According to CCSD(T)//ωB97X-D3(BJ), the gas-phase dissociative ionization e⁻ + GeH2(iPr) → GeH(iPr) + H⁺ + 2 e⁻ (remark: not checked against measurements) has a thermodynamic energy threshold E_thr at 0 K of 16.02 eV.

According to scalar-relativistic r2SCAN, a single gas-phase pair of neutral O and Tc atoms (lowest-energy state found, ratio of the interatomic potential to the unscreened nuclear repulsion) (remark: not checked against measurements; r2SCAN's free Tc atom has a configuration that isn't the lowest in CCSD(T)) has a screening function χ at an internuclear separation of 0.8 Å of 0.0183, a screening function χ at an internuclear separation of 0.9 Å of 0.0111, a screening function χ at an internuclear separation of 1 Å of 0.00656, a screening function χ at an internuclear separation of 1.1 Å of 0.00354, a screening function χ at an internuclear separation of 1.2 Å of 0.00151 and a screening function χ at an internuclear separation of 1.3 Å of 0.000156.

According to HSE06-D3(BJ)//r2SCAN+rVV10, the reaction S (adatom) + Si (top layer) → S (top layer) + Si (adatom) (an adatom's exchange into the top layer) on clean Si(001)-2×1 at an in-plane strain of −3.0% (slab model with a 2.22 nm² lateral cell) (remark: not checked against measurements) has a forward activation energy of 1.54 eV, a reverse barrier of 0.69 eV and a maximum uphill energy along the reaction pathway, from any state to any later one of 1.54 eV.

According to r2SCAN ΔSCF, an O atom (of a hydroxyl; neighbours Ga at 1.88 Å (which has 4 O), Zn at 2.05 Å (5 O), Zn at 2.24 Å (5 O); H at 1.010 Å; 1.01 Å from the defect) at interstitial H (charge +1; as a hydroxyl; nearest metals Zn at 2.3 Å, Ga at 2.4 Å, Ga at 2.7 Å, Zn at 2.8 Å and Zn at 3.2 Å) in a-InGaZnO (In:Ga:Zn = 1:1:4) (remark: a learned potential made the glass; includes a lasting rearrangement of the glass; without the cell's charged background, about 0.2 eV higher per unit of positive charge) has an O 1s XPS binding energy shift vs. the mean over O atoms in the defect-free film of 1.54 eV.

At the r2SCAN+rVV10 level, the reaction C6H18NSi2* + H2 → SiMe3(NHSiMe3) + H* at a full inhibitor layer of hexamethyldisilazane (bound by SiMe3(NHSiMe3) → Si2C6H18N* + ½ H2; 1.7 per nm²) on clean TiN (100) facet (1.78 nm² of surface per supercell) shows a ZPE contribution to the energy of the transition state measured from the separated reactants of 0.09 eV.

According to ωB97X-D3(BJ), gaseous SnMe3(acac) (name: (acetylacetonato)trimethyltin) has a θ_min(C–Sn–O) of 79 degrees, a max. bond angle C-Sn-O of 164 degrees and a ∠O–Sn–O of 76 degrees.

According to r2SCAN, a Ga atom (bonded to 5 O at 1.85 to 2.12 Å) in InGaZnO4 (amorphous, quench rate = 3 K/ps) (pristine, quenched model 5) (remark: such values missed their lab check; a learned potential made the glass) has a ⁷¹Ga NMR quadrupolar coupling parameter C_Q of -8.6 MHz and a η (EFG) of 0.74.

At the harmonic transition-state theory on rev-vdW-DF2 level, the step in which adsorbed CCHCHCHCCHO and adsorbed O react to give adsorbed CCCHCHCCHO and adsorbed OH on Mo(111) (remark: this method missed its lab check on barriers) shows a 200 °C forward rate constant per site at unit coverages, log10(k/s⁻¹) of 2.5, a 300 °C forward rate constant per site at unit coverages, log10(k/s⁻¹) of 4.3, a 400 °C forward rate constant per site at unit coverages, log10(k/s⁻¹) of 5.6 and a log₁₀(k_−1/s⁻¹), reverse step, per site with θ = 1 for each reacting adsorbate, T = 300 °C of 3.3.